Task: estimate the r²SCAN result for Zr<sub>4</sub>CoN<sub>2</sub> (Cmcm).
Answer: ħω_p 2.50 eV, rms band velocity at the Fermi level 2.92 ×10⁵ m/s, bulk resistivity × electron mean free path 25.2 ×10⁻¹⁶ Ω m², ω<sub>p</sub>,min 1.39 eV, Drude plasma energy (maximum over directions) 3.28 eV and ρ × λ (best axis) 15.9 ×10⁻¹⁶ Ω m²